Simulation summary

Q: What does SevenNet-l3i5 (machine-learned potential) give for Rb3K3Au2O2 (P-4m2)?
A: The stiffness matrix element C44 is 7.93 GPa.